Computed values

Cs2PdC2 [P-3m1]
functional: HSE06
computed energy gap: 2.59 eV